Simulation summary

When the (001) surface of Nb2B3 (Cmcm) (4.7 Å film) is calculated with optPBE-vdW (remark: doubtful), the density of states within about 0.2 eV of the Fermi level is 0.448 states/eV per atom.
We ran MS-PBEl on a (110)-oriented surface of Al3Rh2Nb (#123) (4.2 Å film) and found that its density of states within about 0.2 eV of the Fermi level is 0.427 states/eV per atom.
We ran DFT-r2SCAN on a (100) slab of TaVC2 (about 13 Å thick, with Nb for the outermost V) and found that its density of states within about 0.2 eV of the Fermi level is 0.370 states/eV per atom.
We ran DFT-r2SCAN on the (100) surface of Ba2SrAg (Pnma) (4.2 Å film) and found that its density of states within about 0.2 eV of the Fermi level is 1.144 states/eV per atom.
We ran DFT-r2SCAN on the (110) surface of TaMo (I4/mmm) (14.4 Å film) and found that its density of states within about 0.2 eV of the Fermi level is 0.845 states/eV per atom.
When a (10-10)-oriented surface of lithium-intercalated graphite (LiC6) (3.7 Å film) is calculated with DFT-PBEsol, the density of states within about 0.2 eV of the Fermi level is 0.183 states/eV per atom.
We ran DFT-PBEsol on a (10-10)-oriented surface of Sn7In2 (#162) (19.7 Å film) (remark: doubtful) and found that its density of states within about 0.2 eV of the Fermi level is 0.542 states/eV per atom.
We ran DFT-HSE06 on a (10-10) slab of AlInPt4Y2 (about 8 Å thick, with Ni for the outermost Pt) and found that its density of states within about 0.2 eV of the Fermi level is 0.480 states/eV per atom.
When a (110)-oriented surface of AlFeMnW (#216) (6.2 Å film) is calculated with DFT-PBEsol, the density of states within about 0.2 eV of the Fermi level is 0.943 states/eV per atom, the spin polarisation near the Fermi level is -15.88 % and the largest spin moment on one atom is 2.316 μB.
We ran DFT-PBEsol on Ni2Gd2Mg3 (#65) and found that its density of states within about 0.2 eV of the Fermi level is 0.663 states/eV per atom, its spin polarisation near the Fermi level is 2.07 % and its largest spin moment on one atom is 6.997 μB.
When a (100) film of La3Ir (about 11 Å thick, with Y for the outermost La) is calculated with HSE12s, the density of states within about 0.2 eV of the Fermi level is 1.046 states/eV per atom.
When the (010) surface of Au9Sn (C2/m) (8.3 Å film) is calculated with DFT-HSE06, the density of states within about 0.2 eV of the Fermi level is 0.267 states/eV per atom.